Simulation summary

MgI2O6 (P3, trigonal), (0001) in-plane biaxial strain of +1.6% / HSE06@PBE / calculated band gap: 4.65 eV
SnSe2, 2D sheet / PBE / a-axis lattice constant: 3.869 Å / ⟨dNN⟩: 2.746 Å / vertical distance between the top and bottom atoms: 3.193 Å
ZrSnS2Se2, 2D sheet, in-plane εxx = εyy = +1.5% / RPBE / calculated band gap: 0.00 eV
Cs2TaNbO6 (Pmm2, orthorhombic) / PBEsol / calculated direct band gap: 2.624 eV
Ba2InNbO6 (P4/mmm, tetragonal) / HSE06@PBE / calculated band gap: 2.01 eV
Zr5CN4 (R-3m, rhombohedral) / PW91 / DOS near EF (about ±0.2 eV): 0.328 states/eV per atom
CuGaSe2 (I-42d), on the lattice of CuGaS2 / PBEsol / ⟨dNN⟩: 2.268 Å / average Se-site bond length (4 nearest neighbors): 2.282 Å
In2Ga8As5Sb5 (Cm, monoclinic) / PET-OMat-S (machine-learned potential) / K0: 48 GPa
Hf3V2Te10 (P-3m1, trigonal) / LDA (remark: doubtful: it includes the strain energy of another functional's geometry) / heat of formation: -0.58 eV per atom
MgPdTe4 (P2_1/c, monoclinic), (010) in-plane biaxial strain of +1% / PBE / DOS near EF (about ±0.4 eV): 0.459 states/eV per atom / total energy per atom referenced to zero strain: 1.154 meV per atom / mean in-plane stress (negative in compression): 0.644 GPa
TaMoS2Se2 (P3m1, trigonal), at a pressure of 3 GPa / SCAN / DOS near EF (about ±0.2 eV): 0.424 states/eV per atom
Pb2Se2VO8Cl (P21), +2.25% shear strain between [010] and [100] / r2SCAN / ⟨dNN⟩: 1.905 Å / shortest bond length from O to its first coordination sphere: 1.636 Å / longest O bond length in the first coordination shell: 1.978 Å